crystal & space group & functional & calculated least direct gap [eV] \\
\hline
AgZn2GaSe4 & I-42m & hybrid DFT (HSE06) & 1.89 \\